W3MoS3Se5 (P3m1, #156), under uniaxial strain of -3% in the [11-20] direction, other dimensions fixed | SevenNet-l3i5+D3(BJ) (machine-learned potential) | strain energy: 9.068 meV per atom | σ (uniaxial, tension positive): -5.189 GPa
olivine LiCdPO4, under uniaxial strain of -1.5% in the [100] direction | PBEsol | average electron effective mass: 0.44 mₑ
ZnIn2S4, free-standing 2D crystal, uniaxial Δa/a0 = +3% at fixed transverse dimensions, with a the shortest lattice vector | TPSS (remark: doubtful) | E_vac − EF: 6.47 eV
In4Ga3AlN8 (Pm, #6), +2% (001) biaxial strain | PBE | average electron effective mass: 0.07 mₑ
InTaS2Se2 (Pm, #6), +0.5% (100) biaxial strain | PBE+D3(BJ) | lattice parameter along the a axis: 5.818 Å | length of lattice vector b: 3.634 Å | c-axis length: 6.717 Å | crystallographic density Dx: 6.062 g/cm^3 | mean distance to the closest neighbouring atom: 2.526 Å | minimum first-shell distance around Ta: 2.400 Å
GaSe (C2/m) | optB88-vdW | calculated bandgap energy: 0.53 eV; vs observed: GaSe (phase not stated): band gap 2.0 eV (approximate value)
WGa3 (I4/mmm, #139) | PET-MAD-S 1.6 (machine-learned potential) | average volume per atom: 14.9 Å^3/atom
CsK (Pm-3m), -1% biaxial strain in the (001) plane | PET-OMat-S (machine-learned potential) | average volume per atom: 93.6 Å^3/atom
Bi3AlO6 (R3, #146) | PBE (remark: doubtful) | orientationally averaged effective hole mass (harmonic average): 1.784 mₑ
LuTi5 (P6/mmm, #191) | r²SCAN (remark: doubtful: it includes the strain energy of another functional's geometry) | formation energy from the elements: 0.29 eV per atom
LaFeSi (P4/nmm) | PBEsol | calculated bandgap energy: 0.00 eV
TaSnTe4 (P-6m2, #187) | r2SCAN+rVV10 (remark: doubtful: it includes the strain energy of another functional's geometry) | formation energy from the elements: -0.13 eV per atom
cubic Cs2ZrI6, -0.8% (001) biaxial strain | PBE0@PBE | calculated bandgap energy: 3.60 eV
MgCdIn4O8 (F-43m) | PBEsol+D3 | calculated lowest direct band-gap energy E_dir: 1.262 eV
GaS, sheet, on the lattice of GaSe | HSE06@PBE | valence band maximum below the vacuum level: 6.49 eV
ZrTi3O8 (Cm, #8) | PET-OMat-S (machine-learned potential) | average volume per atom: 13.0 Å^3/atom